First-principles data

Formula; System; Functional; Remark; Result
a-InGaZnO (In:Ga:Zn = 2:1:1); random O atom, free of defects; r²SCAN with half a core hole; "such values missed their lab check; a learned potential made the glass"; "O K-edge XANES centroid energy (max. of 32 sites, range 528–548 eV, broadening 1 eV, calibrated to the expt. ZnO peak) 539.27 eV; 1σ of the O K-edge XANES centroid (N = 32 sites) 0.31 eV; normalized first moment of the O K-edge XAS (528 to 548 eV, 1 eV broadening, aligned to the measured ZnO peak), averaged across the 4 sites with bonds to 2 In and 1 Ga 539.01 eV; O K-edge XAS centroid (528–548 eV, 1 eV broadening, calibrated to the measured ZnO peak, averaged over the 4 O sites bonded to 2 In, 1 Ga and 1 Zn) 538.86 eV; 4-site mean of the normalised first moment M1/M0 of the O K-edge XAS for absorbers bonded to 3 In (528–548 eV integration window, 1 eV broadening, calibrated against the measured ZnO peak) 538.30 eV; normalized first moment of the O K-edge XAS (528 to 548 eV, 1 eV broadening, aligned to the measured ZnO peak), averaged across the 5 sites with bonds to 3 In and 1 Zn 538.41 eV"
amorphous-phase InGaZnO4; O atom (of those within 4 Å) whose 1s level changes most at an O vacancy (charge 0); r²SCAN with half a core hole; "such values missed their lab check; a learned potential made the glass; some sites may ionize in a larger cell; some sites include a lasting rearrangement of the glass"; "normalized first moment of the O K-edge XAS (528 to 548 eV, 1 eV broadening, aligned to the measured ZnO peak), averaged across the 3 sites with bonds to 2 Ga and 1 Zn 539.16 eV; normalized first moment of the O K-edge XAS (528 to 548 eV, 1 eV broadening, aligned to the measured ZnO peak), averaged across the 6 sites with bonds to 1 Ga and 2 Zn 538.88 eV; normalized first moment of the O K-edge XAS (528 to 548 eV, 1 eV broadening, aligned to the measured ZnO peak), averaged across the 6 sites with bonds to 2 In and 1 Ga 538.70 eV; O K-edge XAS centroid (528–548 eV, 1 eV broadening, calibrated to the measured ZnO peak, averaged over the 8 O sites bonded to 2 In, 1 Ga and 1 Zn) 538.66 eV; normalized first moment of the O K-edge XAS (528 to 548 eV, 1 eV broadening, aligned to the measured ZnO peak), averaged across the 3 sites with bonds to 2 In and 2 Zn 538.75 eV; normalized first moment of the O K-edge XAS (528 to 548 eV, 1 eV broadening, aligned to the measured ZnO peak), averaged across the 3 sites with bonds to 3 In and 1 Ga 538.49 eV"
amorphous In-Ga-Zn oxide (In:Ga:Zn = 1:3:6); hydroxyl's O at interstitial H (charge +1); r²SCAN with half a core hole; "such values missed their lab check; a learned potential made the glass; some sites aren't minima in HSE06; some sites include a lasting rearrangement of the glass"; "normalized first moment of the O K-edge XAS (528 to 548 eV, 1 eV broadening, aligned to the measured ZnO peak), averaged across the 3 sites with bonds to 1 In and 2 Zn 540.08 eV; 3-site mean of the normalised first moment M1/M0 of the O K-edge XAS for absorbers bonded to 3 Zn (528–548 eV integration window, 1 eV broadening, calibrated against the measured ZnO peak) 540.16 eV; site-averaged O K-edge onset shift ΔE_onset (15 sites, relative to the same atom in the defect-free cell) 2.09 eV; O K-edge XANES onset shift vs. the same atom without the defect (min of 15 sites) 1.04 eV; ΔE_onset (O K-edge XAS, same atom with defect minus without, max over 15 sites) 2.58 eV; variability (1 SD) of the O K-edge absorption threshold shift across 15 sites 0.42 eV"
a-InGaZnO (In:Ga:Zn = 10:1:1); O atom (of those within 4 Å) whose 1s level changes most at an O vacancy (charge 0); r²SCAN with half a core hole; "such values missed their lab check; a learned potential made the glass; most sites may ionize in a larger cell; some sites include a lasting rearrangement of the glass"; "centre of gravity of the oxygen K-edge absorption spectrum over 528–548 eV, with 1 eV broadening and calibration to the measured peak of ZnO, averaged across 14 sites 538.24 eV; normalized first moment of the O K-edge XAS over 528–548 eV (1 eV broadening, energy axis aligned to the experimental ZnO peak, lowest of 14 sites) 537.89 eV; O K-edge XANES centroid energy (max. of 14 sites, range 528–548 eV, broadening 1 eV, calibrated to the expt. ZnO peak) 538.64 eV; 1σ of the O K-edge XANES centroid (N = 14 sites) 0.22 eV; normalized first moment of the O K-edge XAS (528 to 548 eV, 1 eV broadening, aligned to the measured ZnO peak), averaged across the 3 sites with bonds to 2 In and 1 Ga 538.48 eV; 5-site mean of the normalised first moment M1/M0 of the O K-edge XAS for absorbers bonded to 4 In (528–548 eV integration window, 1 eV broadening, calibrated against the measured ZnO peak) 538.04 eV"